compound & symmetry & functional & result \\
\hline
Ba4 Sb3 & I$\bar{4}$3d & r2SCAN+rVV10 & N(E$_{F}$) including spin-orbit coupling 0.75 per eV per atom \\
Al1 Au1 Ca1 Zn2 & Imm2 & DFT-r2SCAN & N(E$_{F}$) including spin-orbit coupling 0.45 per eV per atom \\
Au4 Pd4 Ti1 & I4/mmm & DFT-r2SCAN & N(E$_{F}$) including spin-orbit coupling 0.27 per eV per atom \\
La3Pd3Sb4 & I-43d & r2SCAN+rVV10 & N(E$_{F}$) including spin-orbit coupling 0.72 per eV per atom \\
Sc3 Sn4 Y2 & P2$_{1}$/c & DFT-r2SCAN & N(E$_{F}$) including spin-orbit coupling 0.48 per eV per atom \\
As2 Co2 Hf7 & Imm2 & DFT-r2SCAN & N(E$_{F}$) including spin-orbit coupling 0.67 per eV per atom \\
Ti3SnO & Cmcm & DFT-r2SCAN & N(E$_{F}$) including spin-orbit coupling 0.69 per eV per atom \\
RbZnSbTe3 & Cmcm & r2SCAN+rVV10 & N(E$_{F}$) including spin-orbit coupling 0.03 per eV per atom \\
TiTaNi14 & P4/mmm & DFT-r2SCAN & N(E$_{F}$) including spin-orbit coupling 0.76 per eV per atom; SOC-corrected cohesive energy 4.92 eV atom⁻¹ \\
Au1 Fe1 Pd14 & Amm2 & DFT-r2SCAN & N(E$_{F}$) including spin-orbit coupling 1.06 per eV per atom \\
Nd1 Ni1 Sn1 & Pnma & DFT-r2SCAN & N(E$_{F}$) including spin-orbit coupling 0.79 per eV per atom \\
La1 Sn2 Sr1 & P4/mmm & DFT-r2SCAN & N(E$_{F}$) including spin-orbit coupling 0.55 per eV per atom \\
Bi1 Nb1 Pd1 & I4/mmm & DFT-r2SCAN & N(E$_{F}$) including spin-orbit coupling 0.80 per eV per atom \\
As1 Bi1 Hf1 Ti1 & P$\bar{6}$m2 & DFT-r2SCAN & N(E$_{F}$) including spin-orbit coupling 0.32 per eV per atom \\
Al1 Ga2 Mg1 Pt4 & R$\bar{3}$m & DFT-r2SCAN & N(E$_{F}$) including spin-orbit coupling 0.23 per eV per atom \\
Ni1 Pt2 Rh1 & P4/mmm & DFT-r2SCAN & N(E$_{F}$) including spin-orbit coupling 1.22 per eV per atom; SOC-corrected cohesive energy 5.09 eV atom⁻¹ \\
Au5 Ga2 Sr2 & P4/mmm & DFT-r2SCAN & N(E$_{F}$) including spin-orbit coupling 0.33 per eV per atom \\
AgTeSe & R3m & r2SCAN+rVV10 & N(E$_{F}$) including spin-orbit coupling 0.45 per eV per atom \\
Hf3 Ni1 Sn2 Zr3 & P$\bar{6}$2m & DFT-r2SCAN & N(E$_{F}$) including spin-orbit coupling 0.76 per eV per atom \\
Au5 In1 Sb1 & P4/mmm & DFT-r2SCAN & N(E$_{F}$) including spin-orbit coupling 0.32 per eV per atom \\
Cu1 Sc1 Se2 Sn1 Te1 & Cmcm & DFT-r2SCAN & N(E$_{F}$) including spin-orbit coupling 0.009 per eV per atom \\
Ca2 Ir1 & I4/mcm & DFT-r2SCAN & N(E$_{F}$) including spin-orbit coupling 0.60 per eV per atom; SOC-corrected cohesive energy 3.81 eV atom⁻¹ \\
C4 Nb1 Ta1 Ti2 & P2/m & DFT-r2SCAN & N(E$_{F}$) including spin-orbit coupling 0.30 per eV per atom; SOC-corrected cohesive energy 7.57 eV atom⁻¹ \\
Sr2CaPt7Al2 & R-3m & DFT-r2SCAN & N(E$_{F}$) including spin-orbit coupling 0.37 per eV per atom \\